Relaxed structures from a DFT study of a Ga vacancy near the interface of pseudomorphic Al0.5Ga0.5N on GaN(0001)

They can include metastable forms and reference structures, such as a clean host or a free molecule. Learned potentials proposed many of the starting structures, and made any amorphous part.

A periodic cell (Al80Ga239N320, charge -1, net moment 2 μB), relaxed in HSE06:
639
Lattice="12.7344 11.0283 0 -12.7344 11.0283 0 0 0 25.6158" pbc="T T T"
N 0 1.839 0.72
N -4.779 4.594 0.681
N -1.592 4.597 0.722
N 1.587 4.594 0.672
N 4.776 4.596 0.717
N -6.371 7.35 0.68
N -3.184 7.353 0.725
N -0.005 7.352 0.676
N 3.184 7.354 0.719
N 6.364 7.352 0.676
N -11.142 10.11 0.722
N -7.963 10.106 0.676
N -4.775 10.109 0.723
N -1.596 10.108 0.68
N 1.591 10.111 0.723
N 4.772 10.109 0.678
N 7.961 10.111 0.724
N 11.14 10.109 0.68
N -9.555 12.864 0.672
N -6.366 12.867 0.719
N -3.186 12.865 0.678
N 0 12.867 0.726
N 3.18 12.865 0.682
N 6.368 12.867 0.726
N 9.548 12.865 0.68
N -4.778 15.622 0.676
N -1.591 15.625 0.724
N 1.589 15.622 0.682
N 4.776 15.624 0.727
N -3.181 18.383 0.722
N -0.003 18.379 0.681
N 3.184 18.381 0.725
Ga -3.189 3.674 1.335
Ga 0.004 3.678 1.345
Ga 3.175 3.672 1.327
Ga -4.782 6.43 1.335
Ga -1.588 6.435 1.347
Ga 1.584 6.43 1.327
Ga 4.778 6.436 1.341
Ga -9.547 9.194 1.348
Ga -6.374 9.188 1.334
Ga -3.18 9.193 1.348
Ga -0.007 9.187 1.334
Ga 3.187 9.194 1.344
Ga 6.361 9.188 1.331
Ga 9.555 9.194 1.348
Ga -7.967 11.943 1.327
Ga -4.772 11.949 1.344
Ga -1.599 11.944 1.335
Ga 1.595 11.95 1.349
Ga 4.769 11.944 1.336
Ga 11.138 11.945 1.335
Ga -11.139 11.951 1.345
Ga 7.964 11.95 1.349
Ga -6.364 14.707 1.341
Ga -3.19 14.701 1.331
Ga 0.003 14.707 1.349
Ga 3.177 14.701 1.336
Ga 6.371 14.707 1.35
Ga -4.781 17.459 1.328
Ga -1.588 17.465 1.348
Ga 1.586 17.459 1.335
Ga 4.779 17.465 1.349
Ga -0.006 20.217 1.335
N -3.187 3.675 3.295
N -0.002 3.676 3.295
N 3.177 3.674 3.28
N -4.78 6.431 3.295
N -1.592 6.434 3.301
N 1.585 6.434 3.282
N 4.775 6.435 3.295
N -9.551 9.191 3.301
N -6.371 9.188 3.293
N -3.184 9.191 3.303
N -0.005 9.189 3.294
N 3.183 9.194 3.298
N 6.364 9.191 3.291
N 9.552 9.192 3.303
N -11.144 11.947 3.295
N -7.963 11.942 3.281
N -4.773 11.946 3.297
N -1.596 11.946 3.296
N 1.591 11.948 3.304
N 4.772 11.945 3.296
N 7.96 11.949 3.304
N 11.14 11.947 3.295
N -6.367 14.704 3.295
N -3.185 14.702 3.291
N 0 14.705 3.304
N 3.18 14.702 3.296
N 6.367 14.705 3.304
N -4.776 17.462 3.285
N -1.591 17.462 3.303
N 1.588 17.46 3.296
N 4.775 17.462 3.304
N -0.003 20.217 3.294
Ga 0.001 1.84 3.936
Ga -4.775 4.595 3.937
Ga -1.591 4.593 3.935
Ga 1.59 4.596 3.932
Ga 4.766 4.59 3.92
Ga -6.368 7.353 3.937
Ga -3.186 7.35 3.933
Ga -0.001 7.351 3.935
Ga 3.174 7.352 3.92
Ga 6.369 7.353 3.924
Ga -11.145 10.112 3.935
Ga -7.961 10.111 3.935
Ga -4.779 10.108 3.933
Ga -1.593 10.109 3.937
Ga 1.588 10.107 3.933
Ga 4.774 10.107 3.937
Ga 7.957 10.109 3.933
Ga 11.144 10.112 3.937
Ga -9.552 12.866 3.932
Ga -6.373 12.86 3.92
Ga -3.187 12.867 3.936
Ga -0.004 12.865 3.933
Ga 3.183 12.865 3.937
Ga 6.365 12.865 3.934
Ga 9.553 12.867 3.937
Ga -4.775 15.626 3.924
Ga -1.595 15.623 3.933
Ga 1.591 15.624 3.937
Ga 4.773 15.623 3.933
Ga -3.186 18.381 3.932
Ga 0 18.382 3.937
Ga 3.181 18.381 3.933
N 0.002 1.84 5.891
N -4.778 4.594 5.893
N -1.594 4.595 5.889
N 1.585 4.603 5.87
N 4.766 4.591 5.875
N -6.37 7.351 5.893
N -3.188 7.352 5.891
N -0.005 7.354 5.89
N 3.173 7.353 5.872
N 6.37 7.352 5.877
N -11.145 10.109 5.889
N -7.961 10.106 5.89
N -4.779 10.109 5.891
N -1.595 10.11 5.894
N 1.589 10.108 5.891
N 4.773 10.105 5.894
N 7.957 10.108 5.891
N 11.142 10.11 5.893
N -9.548 12.858 5.87
N -6.373 12.859 5.872
N -3.19 12.868 5.894
N -0.004 12.865 5.892
N 3.182 12.864 5.894
N 6.364 12.864 5.892
N 9.551 12.866 5.893
N -4.775 15.628 5.877
N -1.595 15.622 5.891
N 1.59 15.622 5.894
N 4.773 15.621 5.892
N -3.185 18.381 5.891
N -0.002 18.38 5.893
N 3.181 18.378 5.891
Ga -3.182 3.677 6.529
Ga 0.009 3.681 6.538
Ga -4.778 6.433 6.528
Ga -1.594 6.43 6.527
Ga 1.589 6.425 6.526
Ga 4.767 6.417 6.478
Ga -9.555 9.191 6.527
Ga -6.372 9.191 6.529
Ga -3.188 9.19 6.527
Ga -0.003 9.188 6.529
Ga 3.179 9.182 6.529
Ga 6.366 9.184 6.528
Ga 9.551 9.192 6.527
Ga -4.786 11.949 6.529
Ga -1.598 11.948 6.529
Ga 1.588 11.944 6.527
Ga 4.774 11.943 6.529
Ga 7.959 11.947 6.527
Ga -11.134 11.954 6.538
Ga -7.968 11.951 6.526
Ga 11.149 11.952 6.53
Ga -6.386 14.707 6.479
Ga -3.191 14.707 6.528
Ga -0.004 14.703 6.527
Ga 3.182 14.702 6.527
Ga 6.365 14.703 6.527
Ga -4.779 17.46 6.523
Ga -1.594 17.461 6.527
Ga 1.59 17.461 6.527
Ga 4.772 17.461 6.527
Ga 0.001 20.221 6.529
Ga 3.17 3.67 6.572
N 3.088 3.622 8.43
N 4.776 6.684 8.395
N -6.152 14.582 8.396
N -3.194 3.678 8.485
N -0.025 3.684 8.489
N -4.781 6.432 8.485
N -1.602 6.434 8.486
N 1.577 6.434 8.48
N -9.555 9.181 8.486
N -6.372 9.187 8.485
N -3.188 9.188 8.486
N -0.007 9.19 8.486
N 3.173 9.195 8.489
N 6.374 9.198 8.486
N 9.552 9.193 8.488
N -11.15 11.923 8.489
N -7.967 11.936 8.48
N -4.778 11.938 8.488
N -1.597 11.948 8.486
N 1.587 11.949 8.487
N 4.773 11.944 8.486
N 11.142 11.948 8.485
N 7.958 11.951 8.487
N -3.175 14.706 8.486
N 0.001 14.703 8.486
N 3.182 14.701 8.485
N 6.362 14.702 8.487
N -4.767 17.467 8.484
N -1.592 17.459 8.487
N 1.59 17.457 8.485
N 4.772 17.458 8.487
N -0.004 20.21 8.485
Ga 0.012 1.846 9.112
Ga -4.779 4.595 9.119
Ga -1.596 4.593 9.122
Ga 1.639 4.574 9.109
Ga -3.189 7.35 9.121
Ga -0.005 7.345 9.119
Ga 3.135 7.348 9.15
Ga -6.371 7.352 9.119
Ga -11.147 10.109 9.122
Ga -7.969 10.111 9.119
Ga -4.781 10.102 9.123
Ga -1.596 10.109 9.119
Ga 1.582 10.11 9.123
Ga 4.772 10.104 9.12
Ga 7.963 10.116 9.124
Ga 11.148 10.114 9.118
Ga -6.397 12.829 9.149
Ga -9.547 12.92 9.109
Ga -3.191 12.867 9.12
Ga -0.006 12.865 9.122
Ga 3.182 12.864 9.118
Ga 6.364 12.864 9.121
Ga 9.555 12.87 9.117
Ga -1.587 15.623 9.125
Ga 1.593 15.622 9.119
Ga 4.772 15.621 9.121
Ga -3.176 18.386 9.125
Ga 0.001 18.38 9.12
Ga 3.18 18.378 9.121
Ga 6.407 7.363 9.155
Ga -4.748 15.653 9.155
N -0.004 1.837 11.079
N -4.777 4.596 11.077
N -1.6 4.595 11.084
N 1.589 4.598 11.076
N -6.368 7.353 11.077
N -3.189 7.35 11.082
N -0.001 7.354 11.077
N 3.176 7.356 11.091
N 6.378 7.363 11.089
N -11.148 10.104 11.085
N -7.959 10.109 11.077
N -4.779 10.106 11.083
N -1.592 10.11 11.077
N 1.586 10.11 11.083
N 4.776 10.111 11.078
N 7.957 10.112 11.084
N 11.144 10.111 11.076
N -9.551 12.863 11.076
N -6.369 12.859 11.091
N -3.183 12.867 11.078
N -0.004 12.865 11.082
N 3.184 12.867 11.076
N 6.363 12.865 11.082
N 9.552 12.869 11.076
N -4.762 15.629 11.089
N -1.592 15.621 11.084
N 1.594 15.623 11.076
N 4.771 15.621 11.082
N -3.185 18.38 11.085
N 0.001 18.38 11.077
N 3.18 18.377 11.082
N 4.791 4.605 11.227
Ga -3.185 3.676 11.718
Ga 0.012 3.68 11.699
Ga 3.222 3.7 11.674
Ga -4.78 6.432 11.718
Ga -1.59 6.433 11.707
Ga 1.591 6.42 11.719
Ga 4.779 6.399 11.698
Ga -9.551 9.194 11.707
Ga -6.374 9.191 11.718
Ga -3.184 9.19 11.708
Ga -0.004 9.185 11.718
Ga 3.184 9.187 11.712
Ga 6.364 9.191 11.725
Ga 9.553 9.193 11.709
Ga -1.597 11.945 11.719
Ga 1.591 11.947 11.709
Ga 4.772 11.944 11.719
Ga 11.145 11.95 11.715
Ga -11.134 11.957 11.699
Ga -7.972 11.955 11.719
Ga -4.779 11.95 11.712
Ga 7.962 11.951 11.708
Ga -6.396 14.726 11.699
Ga -3.187 14.702 11.726
Ga 0.002 14.705 11.709
Ga 3.18 14.702 11.719
Ga 6.368 14.705 11.708
Ga -4.78 17.46 11.734
Ga -1.591 17.462 11.71
Ga 1.588 17.46 11.719
Ga 4.775 17.463 11.707
Ga -0.002 20.219 11.719
N -3.217 3.66 13.688
N 0.025 3.694 13.662
N 3.137 3.65 13.698
N -4.807 6.416 13.687
N 1.559 6.418 13.691
N -1.563 6.452 13.664
N 4.807 6.48 13.687
N -9.521 9.206 13.664
N -6.398 9.171 13.688
N -3.153 9.206 13.664
N -0.032 9.174 13.688
N 3.211 9.216 13.667
N 6.34 9.182 13.693
N 9.582 9.21 13.665
N -7.989 11.928 13.691
N -1.621 11.93 13.688
N 4.744 11.932 13.688
N 11.111 11.93 13.686
N -11.115 11.961 13.662
N -4.741 11.959 13.667
N 1.621 11.968 13.664
N 7.989 11.968 13.664
N -6.312 14.709 13.687
N -3.206 14.686 13.693
N 0.033 14.722 13.665
N 3.153 14.687 13.687
N 6.396 14.723 13.663
N -4.803 17.446 13.698
N 1.561 17.443 13.688
N -1.561 17.479 13.666
N 4.805 17.478 13.663
N -0.032 20.199 13.688
Ga 4.776 4.597 14.227
Ga 0.005 1.842 14.274
Al -4.777 4.595 14.266
Ga -1.588 4.596 14.277
Al 1.595 4.589 14.261
Al -6.369 7.352 14.266
Ga -3.181 7.353 14.279
Al 0 7.35 14.266
Ga 3.188 7.355 14.281
Al 6.363 7.356 14.274
Ga -11.141 10.113 14.277
Al -7.961 10.112 14.266
Ga -4.774 10.11 14.28
Al -1.594 10.108 14.267
Ga 1.593 10.112 14.28
Al 4.773 10.11 14.268
Ga 7.962 10.114 14.281
Al 11.142 10.111 14.266
Al -9.555 12.873 14.261
Ga -6.364 12.87 14.281
Al -3.186 12.865 14.269
Ga 0.001 12.868 14.28
Al 3.182 12.866 14.267
Ga 6.369 12.868 14.28
Al 9.551 12.867 14.265
Al -4.775 15.619 14.274
Ga -1.588 15.625 14.282
Al 1.591 15.623 14.268
Ga 4.777 15.625 14.28
Ga -3.182 18.383 14.283
Al -0.002 18.381 14.267
Ga 3.185 18.383 14.28
N 0.028 1.855 16.238
N -4.809 4.577 16.164
N -1.565 4.613 16.239
N 1.555 4.579 16.165
N 4.805 4.613 16.224
N -6.4 7.333 16.164
N -0.036 7.336 16.165
N 6.341 7.34 16.173
N -3.157 7.369 16.239
N 3.207 7.374 16.245
N -11.115 10.124 16.239
N -7.992 10.088 16.164
N -4.747 10.124 16.241
N -1.625 10.091 16.165
N 1.619 10.129 16.241
N 4.743 10.093 16.167
N 7.989 10.129 16.241
N 11.111 10.092 16.164
N -9.584 12.843 16.165
N -3.215 12.847 16.167
N 3.151 12.849 16.165
N 9.518 12.849 16.164
N -6.338 12.877 16.245
N 0.028 12.884 16.24
N 6.395 12.884 16.24
N -4.8 15.608 16.173
N -1.56 15.641 16.242
N 1.56 15.605 16.165
N 4.804 15.64 16.24
N -3.151 18.4 16.243
N -0.031 18.362 16.165
N 3.212 18.396 16.24
Ga -3.192 3.672 16.804
Al 0.006 3.68 16.798
Ga 3.18 3.675 16.787
Ga -4.785 6.428 16.805
Al -1.587 6.436 16.8
Ga 1.582 6.428 16.802
Al 4.78 6.432 16.788
Al -9.546 9.194 16.8
Ga -6.377 9.185 16.805
Al -3.179 9.193 16.801
Ga -0.01 9.185 16.805
Al 3.187 9.194 16.802
Ga 6.359 9.187 16.807
Al 9.557 9.195 16.802
Ga -7.969 11.942 16.802
Al -4.772 11.95 16.802
Ga -1.602 11.942 16.806
Ga 4.766 11.943 16.806
Ga 11.135 11.944 16.803
Al -11.137 11.951 16.798
Al 1.596 11.951 16.802
Al 7.965 11.952 16.802
Al -6.366 14.71 16.788
Ga -3.192 14.7 16.808
Al 0.006 14.708 16.803
Ga 3.174 14.699 16.806
Al 6.372 14.708 16.802
Ga -4.782 17.458 16.808
Al -1.586 17.465 16.803
Ga 1.583 17.457 16.806
Al 4.78 17.465 16.801
Ga -0.009 20.214 16.804
N 0.032 3.696 18.695
N -1.559 6.454 18.696
N 4.809 6.454 18.691
N -9.517 9.209 18.696
N -3.15 9.21 18.697
N 3.217 9.213 18.698
N 9.585 9.211 18.698
N -11.11 11.966 18.695
N -4.74 11.966 18.698
N 1.626 11.969 18.698
N 7.992 11.969 18.697
N -6.333 14.725 18.691
N 0.035 14.724 18.698
N 6.401 14.725 18.697
N -1.557 17.482 18.698
N 4.809 17.481 18.697
N -3.217 3.659 18.765
N 3.152 3.658 18.758
N -4.808 6.415 18.766
N 1.558 6.416 18.765
N -6.399 9.171 18.766
N -0.032 9.173 18.766
N 6.336 9.175 18.768
N -7.991 11.928 18.765
N -1.623 11.929 18.767
N 4.743 11.931 18.767
N 11.11 11.93 18.765
N -3.213 14.686 18.769
N 3.152 14.687 18.767
N -4.805 17.445 18.769
N 1.56 17.443 18.767
N -0.032 20.2 18.766
Ga 0.008 1.843 19.331
Al -4.781 4.592 19.333
Ga -1.584 4.6 19.331
Al 1.587 4.592 19.326
Ga 4.782 4.6 19.323
Al -6.373 7.349 19.333
Al -0.006 7.349 19.331
Al 6.36 7.349 19.329
Ga -3.176 7.357 19.333
Ga 3.192 7.356 19.327
Ga -11.135 10.115 19.331
Al -7.965 10.107 19.331
Ga -4.768 10.114 19.333
Al -1.598 10.106 19.333
Ga 1.599 10.115 19.333
Al 4.769 10.108 19.333
Ga 7.967 10.115 19.334
Al 11.137 10.107 19.332
Al -9.557 12.865 19.326
Ga -6.36 12.873 19.327
Al -3.189 12.863 19.333
Ga 0.008 12.871 19.334
Al 3.177 12.864 19.334
Ga 6.375 12.872 19.334
Al 9.545 12.864 19.332
Al -4.782 15.62 19.329
Ga -1.584 15.629 19.334
Al 1.586 15.621 19.334
Ga 4.783 15.629 19.335
Ga -3.175 18.386 19.334
Al -0.006 18.378 19.333
Ga 3.191 18.386 19.334
N -4.811 4.575 21.226
N 1.556 4.575 21.221
N -6.403 7.331 21.226
N -0.037 7.333 21.225
N 6.332 7.333 21.224
N -7.995 10.088 21.225
N -1.628 10.09 21.226
N 4.74 10.091 21.227
N 11.107 10.09 21.226
N -9.587 12.846 21.221
N -3.218 12.846 21.227
N 3.148 12.847 21.227
N 9.515 12.847 21.226
N -4.81 15.603 21.224
N 1.557 15.604 21.227
N -0.035 18.361 21.227
N 0.029 1.856 21.293
N -1.563 4.613 21.294
N 4.805 4.613 21.29
N -3.155 7.37 21.295
N 3.213 7.371 21.292
N -11.113 10.127 21.294
N -4.746 10.126 21.295
N 1.621 10.128 21.296
N 7.989 10.128 21.296
N -6.337 12.884 21.292
N 0.03 12.884 21.297
N 6.397 12.885 21.296
N -1.561 15.642 21.297
N 4.805 15.641 21.297
N -3.153 18.399 21.296
N 3.214 18.398 21.296
Ga -3.194 3.671 21.863
Al 0.005 3.68 21.86
Ga 3.174 3.671 21.856
Ga -4.786 6.428 21.863
Al -1.587 6.436 21.863
Ga 1.582 6.428 21.858
Al 4.78 6.436 21.859
Al -9.546 9.194 21.863
Ga -6.378 9.185 21.862
Al -3.179 9.193 21.864
Ga -0.011 9.185 21.862
Al 3.188 9.193 21.862
Ga 6.357 9.185 21.861
Al 9.556 9.194 21.864
Ga -7.97 11.942 21.858
Ga -1.602 11.942 21.863
Ga 4.765 11.942 21.864
Ga 11.132 11.942 21.862
Al -11.138 11.951 21.86
Al -4.771 11.951 21.862
Al 1.596 11.951 21.865
Al 7.964 11.951 21.865
Al -6.363 14.708 21.859
Ga -3.195 14.699 21.861
Al 0.005 14.708 21.866
Ga 3.173 14.699 21.865
Al 6.372 14.708 21.866
Ga -4.786 17.456 21.86
Al -1.587 17.465 21.865
Ga 1.581 17.456 21.864
Al 4.78 17.465 21.865
Ga -0.01 20.214 21.863
N -3.219 3.657 23.821
N 0.033 3.697 23.755
N 3.149 3.657 23.815
N -4.81 6.414 23.822
N 1.557 6.415 23.817
N -1.558 6.454 23.758
N 4.81 6.454 23.755
N -9.517 9.21 23.758
N -6.402 9.17 23.82
N -3.149 9.21 23.759
N -0.035 9.172 23.821
N 3.218 9.212 23.758
N 6.333 9.172 23.82
N 9.586 9.212 23.759
N -7.994 11.927 23.817
N -1.626 11.928 23.822
N 4.741 11.929 23.823
N 11.107 11.928 23.82
N -11.109 11.967 23.755
N -4.74 11.967 23.757
N 1.626 11.969 23.761
N 7.993 11.969 23.76
N -6.332 14.725 23.755
N -3.218 14.685 23.82
N 0.035 14.725 23.761
N 3.149 14.685 23.823
N 6.401 14.725 23.761
N -4.81 17.443 23.819
N 1.557 17.442 23.823
N -1.557 17.482 23.76
N 4.81 17.482 23.76
N -0.035 20.199 23.821
Ga 0.005 1.842 24.386
Al -4.779 4.593 24.398
Ga -1.587 4.598 24.387
Al 1.587 4.593 24.391
Ga 4.779 4.598 24.382
Al -6.372 7.35 24.398
Ga -3.179 7.355 24.389
Al -0.005 7.35 24.394
Ga 3.188 7.355 24.384
Al 6.362 7.351 24.393
Ga -11.138 10.113 24.387
Al -7.964 10.107 24.394
Ga -4.771 10.112 24.387
Al -1.596 10.107 24.397
Ga 1.596 10.113 24.388
Al 4.771 10.108 24.396
Ga 7.964 10.113 24.388
Al 11.139 10.108 24.397
Al -9.556 12.864 24.391
Ga -6.363 12.87 24.384
Al -3.188 12.864 24.395
Ga 0.004 12.87 24.39
Al 3.179 12.864 24.399
Ga 6.372 12.87 24.39
Al 9.547 12.865 24.398
Al -4.78 15.621 24.393
Ga -1.587 15.627 24.388
Al 1.587 15.622 24.399
Ga 4.78 15.627 24.39
Ga -3.179 18.384 24.387
Al -0.004 18.379 24.398
Ga 3.188 18.384 24.389
